Calculated properties

Formula  Symmetry  System  measured  Theory  Remark  Conduction-band effective mass [m_e]
Pb2HfTiO6  I4mm  -  -  r²SCAN  doubtful  0.98
In4GaAl2P7  R3m  -  -  SCAN  doubtful: the cell isn't fully relaxed  0.14
MgGeSb2  Pna21, No. 33  -  -  r²SCAN  -  0.36
Mg2CdZn3O6  Cm, No. 8  -  -  PBEsol  -  0.20
TaNbSb2O10  Pm  -  -  vdW-DF-C09  -  0.44
wurtzite aluminium antimonide  -  -  AlSb (zincblende, F-43m): electron mass 0.39 m_e (X minimum)  GLLB-SC  doubtful  0.17
Hf3Si3N8  C2, No. 5  -  -  PBE  -  0.70
Sr3ZrTi2O9  P-3m1  -0.75% biaxial strain in the (11-20) plane  -  PBEsol  -  0.57
ordered LiTa0.5Nb0.5O3  P4mm, No. 99  -  -  PBE  doubtful  0.50
BaSnO2  P4mm  -  -  rev-vdW-DF2  -  0.42
BaAl2ZrO6  P4/mmm, No. 123  -  -  PBE  -  0.63
CuP2  P21/c  +1.6% uniaxial strain along [010]  -  LDA  -  0.71
ordered Sc0.75In0.25N  P21/m, No. 11  -  -  r²SCAN  -  0.46
lithium metagallate (LiGaO2)  P4/mmm, No. 123  -0.8% strain applied along the [001] axis  -  LDA  -  0.21
ScGe2SbSe5  P3m1, No. 156  biaxially strained by -2.25% in the (0001) plane, cell otherwise fixed  -  LDA  doubtful: the gap is so narrow that the bands may be inverted  0.55
ordered BiIn0.5Ga0.5O3  P-6m2, No. 187  -  -  r²SCAN  -  0.40